Computed values

At the r2SCAN level, V2P (space group Pnma) shows a mean atomic volume of 12.5 Å³/atom.
At the HSE06 level, Si(NH3)H4 (space group R3m) shows a calculated minimum direct band gap of 6.30 eV.
At the r2SCAN level, CsTl3F4 (space group Cmm2) shows a mass density of 7.17 g/cc and an E_coh of 3.40 eV per atom.
According to PBE, Tl2BaF4 (space group I4/mmm) has a mass density of 6.01 g/cc, a decomposition energy (negative if stable) of 0 meV atom⁻¹ and an E_coh of 4.16 eV per atom.
At the r2SCAN level, HfCuAl (space group Imma) shows a mean atomic volume of 15.8 Å³/atom.
According to r2SCAN+D4 with independent particles and HSE06's gap, where absorption reaches 1 per μm, C8N4S8 (space group P-1) (gap: HSE06, wavelength: 589, thickness: 500) (remark: by direct transitions alone, 0.12 eV above the indirect gap) has a photon energy at α = 1 × 10⁴ cm⁻¹ of 1.63 eV.
According to PBE, NbBi (space group P4/nmm) has a mass density of 9.92 g/cc, a decomposition energy (negative if stable) of -5 meV atom⁻¹, an E_coh of 4.76 eV per atom and an electronic DOS g(EF) of 0.62 per eV per atom.
At the r2SCAN level, Zn2SiS4 (space group I-42m) shows a ΔEf of -0.89 eV per atom.
According to PBE, RbSrVO4 (space group Cmcm) has a mean atomic volume of 17.7 Å³/atom.
According to r2SCAN, on the structure from r2SCAN+D4, of the electrons alone, AuCl (space group Cmme) has a refractive index from the r2SCAN meta-GGA of 2.207 and a birefringence calculated with r²SCAN of 0.409.
At the r2SCAN+rVV10 level, Y4C3 (space group I-43d) shows a mass density of 5.38 g/cc, a decomposition energy (negative if stable) of 39 meV atom⁻¹ and an E_coh of 6.20 eV per atom.
According to r2SCAN+U, FeO2 (space group Pbca) has a bulk modulus of 187 GPa.
At the r2SCAN+U level, Mn2(CO3)(SeO3) (space group Pc) shows a mean atomic volume of 11.6 Å³/atom.
At the r2SCAN+U level, CoAs2O4 (space group P21) shows a mean atomic volume of 14.8 Å³/atom.
According to PBE, ZrC (space group P63/mmc) has a mass density of 6.58 g/cc, an E_coh of 7.72 eV per atom and an electronic DOS g(EF) of 0.16 per eV per atom. When ZrC (Fm-3m) is measured, the density is 6730 kg/m³, or 6.73 g/cm³. When ZrC (NaCl type, Fm-3m) is measured, the cohesive energy is 7.875 eV per atom.
According to PBE, Li2AuTl (space group F-43m) has a calculated energy band gap of 0.00 eV.